With r2SCAN+SOC, we obtain for monoclinic Au₃Ag₇ (100) [C2/m] (14.4 Å slab) (remark: doubtful: it includes the strain energy of another functional's geometry) a specific surface energy of 1.1 J/m2.
Calculations on the neutral Va(Co) defect in trigonal YCo₂P₂ [P-3m1] (30-atom host supercell) with r²SCAN yield an electronic DOS in a window of about ±0.4 eV centered on the Fermi energy of 0.643 states/eV per atom.